Simulation summary

SnAt2 [P6_3mc, #186] was studied in HSE06, where its electron band mass equals 0.20 mₑ.